DFT results

At the DFT (r2SCAN) level, orthorhombic LiTiO(PO4) (remark: without LO-TO splitting) shows a top optical phonon of 1143 cm⁻¹.
At the r2SCAN+rVV10 level, SbOF3 [P-1] shows a vibrational free energy (50 K) of 63 meV/atom, a vibrational free energy (100 K) of 60 meV/atom, a vibrational free energy (200 K) of 48 meV/atom, a vibrational free energy (298 K) of 28 meV/atom, a vibrational free energy (600 K) of -69 meV/atom and a vibrational free energy (1000 K) of -254 meV/atom.
At the DFT (r2SCAN) level, HfTa3C4 [Pm-3m] (remark: without LO-TO splitting) shows a top optical phonon of 655 cm⁻¹.
According to r2SCAN+SOC, electrons in Ca4SbAsO [I4mm] has a Seebeck coefficient at 300 K (doping 1e+18 per cm³) of -360 μV/K, a Seebeck coefficient at 300 K (doping 1e+19 per cm³) of -174 μV/K and a Seebeck coefficient at 300 K (doping 1e+20 per cm³) of -54 μV/K.
At the r2SCAN+rVV10 level, AcBr3 [P63/m] (at 300 K) shows a cubic forces at classical thermal displacements percent of harmonic of 19, a four phonon percent of heat carrying phonons scattering of 6 and a tunnelling percent of conductivity of 7.
At the DFT (r2SCAN) level, Sr2ZnCoO2Se2 [P3m1] (at 300 K) shows a median free path (heat carriers) of 20 nm, a median speed (heat carriers) of 2.0 km/s and a median lifetime (heat carriers) of 9.7 ps.
At the r2SCAN and PBEsol+U level, Cu2MnSiS4 [I-42m] shows a static permittivity of 9.6.
At the r2SCAN+rVV10 and r2SCAN level, BaSeS2 [P-421m, #113] (remark: signs depend on the cell's orientation) shows a piezoelectric stress coefficient (e14) of -0.13 C/m² and a piezoelectric stress coefficient (e36) of -0.30 C/m².
At the DFT (r2SCAN) level, Ca6HfO8 [Fm-3m, #225] shows a mean longitudinal polar phonon of 71 meV.
According to r2SCAN+rVV10, CuZn(OH)3Cl [P21/m] has a mean phonon frequency (Cu) of 202 cm-1, a mean phonon frequency (Zn) of 163 cm-1, a mean phonon frequency (O) of 453 cm-1, a mean phonon frequency (H) of 1655 cm-1 and a mean phonon frequency (Cl) of 142 cm-1.
At the HSE06+SOC level, mobile holes (h⁺) in Bi3O2S3 [I4/mmm, #139] shows a Seebeck coefficient at 600 K (doping 1e+18 per cm³) of -203 μV/K, a Seebeck coefficient at 600 K (doping 1e+19 per cm³) of 221 μV/K, a Seebeck coefficient at 600 K (doping 1e+20 per cm³) of 288 μV/K and a Seebeck coefficient at 600 K (doping 1e+21 per cm³) of 113 μV/K.
According to r2SCAN+rVV10, HfTiS4 [C2/m, #12] (at a temperature of 300 K) has a frequency below which heat is carried in 100 nm grains (50%) of 57 cm-1 and a frequency below which heat is carried in 100 nm grains (90%) of 159 cm-1.
According to HSE06+SOC, mobile holes (h⁺) in MgHfWO6 [P42nm, #102] has a Seebeck coefficient at 600 K (doping 1e+18 per cm³) of 670 μV/K, a Seebeck coefficient at 600 K (doping 1e+19 per cm³) of 472 μV/K, a Seebeck coefficient at 600 K (doping 1e+20 per cm³) of 277 μV/K and a Seebeck coefficient at 600 K (doping 1e+21 per cm³) of 106 μV/K.
According to hybrid DFT (HSE06), HoCuPb [P63mc, #186] has a undoped conductivity over relaxation time (a, 300 K) of 130 ×10¹⁸ per Ω m s, a undoped conductivity over relaxation time (a, 600 K) of 130 ×10¹⁸ per Ω m s, a undoped conductivity over relaxation time (a, 900 K) of 130 ×10¹⁸ per Ω m s, a undoped conductivity over relaxation time (c, 300 K) of 49 ×10¹⁸ per Ω m s, a undoped conductivity over relaxation time (c, 600 K) of 50 ×10¹⁸ per Ω m s and a undoped conductivity over relaxation time (c, 900 K) of 51 ×10¹⁸ per Ω m s.
According to DFT (r2SCAN), Be2(BO3)F [R-3c, #167] has a strongest infrared line of 1312 cm-1, a strongest infrared line's intensity of 2027 km/mol, a total infrared intensity of 5457 km/mol and a highest polar longitudinal frequency of 1460 cm-1.
At the DFT (r2SCAN) level, Li4Sr3Si2N6 [C2/m, #12] shows an isochoric specific heat at 298 K of 0.626 J/(g K).